Simulation summary

Formula, System, Method, Remark, Result
(325̄4) twin in hcp Ru, -, DFT-PBEsol, the same calculation in r2SCAN missed its lab check, GBE (grain boundary energy) 2.313 J m-2
pre-reaction complex of the gas-phase protolysis ZrCl₄ + CH₃OH → Zr(CH₃O)Cl₃ + HCl, singlet spin state, ωB97M-V//ωB97X-D3(BJ), not checked against measurements, H − H(separated reactants) at 298 K -79.4 kJ mol⁻¹
Sc(cyclo[CCHCHCHCH]) adsorbed on Al/Sc-terminated Al3Sc(111) precovered with 13.8 Al per nm², 1.16 nm² of surface per periodic cell, RPBE//rev-vdW-DF2, the same calculation in rev-vdW-DF2 missed its lab check on clean surfaces; the surface itself rearranges, "E_f [reference phases: Sc(s), CH₄(g), H₂(g)] 5.36 eV; adsorption energy penalty vs. the clean surface (positive = weaker binding) -0.14 eV"
amorphous gallium-zinc oxide (2:1 Ga:Zn), "O atom (bonded to 2 Ga and 1 Zn at 1.83 to 2.00 Å), sample 1, generated by quenching, no defect introduced", LAK on r2SCAN geometries, such values missed their lab check; a learned potential made the glass, ¹⁷O quadrupolar coupling constant C_Q 5.23 MHz
"a free-standing (01-12) film of 8 cation layers cut from α (corundum, R-3c) Al2O3", "indexed on a 4.8 × 4.8 × 13.0 Å cell, with 1 × (O replaced by 2 F) on each face per 24 Å² cell", r2SCAN+rVV10, not checked against measurements, mean metal–ligand bond distance ⟨d⟩ in metal layer 1 numbered from the surface and averaged over the two faces 1.836 angstrom; mean metal–ligand bond distance ⟨d⟩ in metal layer 2 numbered from the surface and averaged over the two faces 1.904 angstrom; mean metal–ligand bond distance ⟨d⟩ in metal layer 3 numbered from the surface and averaged over the two faces 1.895 angstrom; mean metal–ligand bond distance ⟨d⟩ in metal layer 4 numbered from the surface and averaged over the two faces 1.899 angstrom
amorphous SiO₂ surface bearing 4.1 OH groups per nm², "reaction O-[C4H12NSi]* + MoF6 → O-MoF5* + [C4H12NSi]F at a full inhibitor layer of bis(dimethylamino)dimethylsilane (bound by SiMe2(NMe2)2 + H* → SiC4H12N* + C2H7N; 2.1 per nm²), cell footprint 1.45 nm²", r2SCAN+rVV10, not checked against measurements; one patch of a glass that a learned potential made; the slab has a lower form, "ETS − E(separated reactants) 1.19 eV; ΔE‡ (from the adsorbed state) 1.83 eV; final-state energy with products adsorbed, relative to reactants at infinite separation -0.06 eV"
amorphous InGaZnO4 of low density (5.53 g/cm³), "Ga atom (with a share of the trapped electrons; neighbours O at 1.96, 1.97 and 1.97 Å; nearest metal Zn at 2.66 Å; 1.22 Å from the defect) at an O vacancy (charge 0; the missing O was bonded to 2 Ga and 2 Zn; nearest metals Ga at 1.2 Å, Zn at 1.8 Å, Zn at 1.9 Å, Ga at 2.6 Å and Ga at 2.9 Å)", DFT-r2SCAN, such values missed their lab check; a learned potential made the glass, gallium-71 quadrupolar coupling C_Q 16.3 MHz; electric field gradient asymmetry parameter 0.68
Al(CH₃)Cl* dissociation into AlCl* and CH₃* on the Al/Ni-terminated NiAl(110) surface, -, optB88-vdW//rev-vdW-DF2, this method puts whole depositions too far uphill, ΔE_rxn (species adsorbed separately) 0.68 eV
second intermediate species in Si–N bond rupture through attack of HF₂⁻ on Si(NH₂)F₂-N(SiH₃)₂ (a molecular model of silicon nitride) in aqueous medium, "3 further explicit waters, etchant at 1 mol/L, associative path; at this point: adduct", B3LYP-D4/C-PCM, -, distance between the central Si and the leaving N 1.728 angstrom
CH₃CH(CH₃)CH₃ adsorbed on the nitrogen-terminated (101̄1) face of epsilon-phase TaN, -, detailed balance with unit sticking on rev-vdW-DF2, this method missed its lab check on binding energies, log10 of the rate constant for desorption in s⁻¹ at 200 °C 9.2; log10 of the rate constant for desorption in s⁻¹ at 300 °C 10.3; log10 of the rate constant for desorption in s⁻¹ at 400 °C 11.1
bare cobalt(0001), "reaction Ru(EtCp)2 → C14H17Ru* + H* (by C-H scission; Ru(EtCp)2 = bis(ethylcyclopentadienyl)ruthenium) at a full inhibitor layer of acetic acid (bound by AcOH → C2H3O2* + ½ H2; 6.8 per nm²), cell footprint 1.47 nm²", rev-vdW-DF2//r2SCAN+rVV10, "not checked against measurements; an unconfirmed saddle; the inhibitors move aside, over an unknown barrier", "ETS − E(separated reactants) 1.51 eV; ΔE‡ (from the adsorbed state) 2.08 eV; change in transition-state energy due to the inhibitor (inhibited − uninhibited, most favorable site on each) 1.90 eV"
surface reaction CH₃(a) → CH₂(a) + H(a) on the Si termination of TiSi(210) (unit cell axes b < c < a), -, RPBE//rev-vdW-DF2, -, barrier height from the adsorbed reactant to the transition state 0.95 eV